Simulation summary

| formula | space group | system | theory | volume [Å³ per atom] |
|---|---|---|---|---|
| Sb$_4$Se$_3$ | R-3m | +1% axial strain in the [1-100] direction | optPBE-vdW | 29.8 |